MnScN2 in No. 12
functional: r²SCAN
formation energy per atom: -1.30 eV atom⁻¹

Na2MgNb4O8 in No. 166
functional: HSE06
magnetic moment: 0.00 μB/atom

Na2Cd3Si3O10 in No. 15
functional: r²SCAN
crystal density: 4.50 g/cm3
energy relative to competing phases: -11 meV/atom
atomization energy per atom: 4.98 eV atom⁻¹

CaMn3O4 in No. 221
functional: r2SCAN+U, Reuss's bound at 300 K
bulk modulus at 300 K (Reuss average, r2SCAN+U): 138.2 GPa

MnPd3O8 in No. 166
functional: HSE06
atomic volume: 12.3 A^3/atom

copper germanide in No. 185
functional: r²SCAN
bulk modulus B0: 132 GPa

CdNpO4 in No. 65
functional: r2SCAN+U
magnetic moment: 0.00 μB/atom

BeHf6I12 in No. 148, element: Be
functional: a learned potential, harmonic, on a structure that the potential relaxed and DFT didn't
lowest zone-center optical phonon frequency (MLIP, imaginary shown as negative): 46 cm^-1
ML-potential frequency of the top Gamma-point phonon excluding the LO shift: 672 cm^-1
lowest phonon frequency at cell-doubling wavevectors from a machine-learning potential (negative if imaginary): 27 cm^-1
largest imaginary phonon frequency from a machine-learning potential (given as negative, 0 if none): 0 cm^-1
highest phonon frequency from a machine-learned interatomic potential: 673 cm^-1
⟨ωph⟩ (ML potential): 131 cm^-1

CuCdBS3 in Cc
functional: an optimally tuned hybrid (PBE-based, with a spin-orbit correction)
min. direct gap minus Eg (optimally tuned hybrid DFT): 0.26 eV

1T-lithium vanadium disulfide
functional: r2SCANh
calculated band-gap energy: 1.12 eV

(310) ZrSn2O6 surface in No. 60
functional: r²SCAN
surface energy σ: 1.43 J/m2

Mg8Ni3Mn2O13 in P1
functional: r2SCAN+U
energy relative to competing phases: 21 meV/atom

NaSrScBr6 in No. 163
functional: HSE06
calculated direct band gap: 4.61 eV
calculated SOC-corrected band gap: 4.44 eV
crystal density: 3.57 g/cm3
energy relative to competing phases: 27 meV/atom

Ca6SiBi2 in No. 14
functional: r²SCAN
calculated band-gap energy: 0.42 eV

SrAs in No. 189, temperature: 300
functional: PET-OMAD, anharmonic (SCPH), on a structure that the potential relaxed and DFT didn't
MLIP-based SCPH lowest static phonon frequency of the superlattice at 300 K: 33 cm^-1
static-limit frequency of the lowest-lying mode that doubles the unit cell, from SCPH at 300 K with a machine-learned force field: 49 cm^-1
degree of anharmonicity at 300 K with zero-point vibrations included (SCPH, ML potential): 0.23
SCPH phonon free energy at 300 K using a machine learning interatomic potential: -45.7 meV/atom
dynamical stabilization temperature (SCPH, machine-learned potential): 0.0 K
degree of anharmonicity σ at 300 K from SCPH with a machine-learning interatomic potential, neglecting zero-point vibrations: 0.22

PaBO4 in I41/amd
functional: r²SCAN
crystal density: 7.73 g/cm3
energy relative to competing phases: 12 meV/atom
atomization energy per atom: 7.28 eV atom⁻¹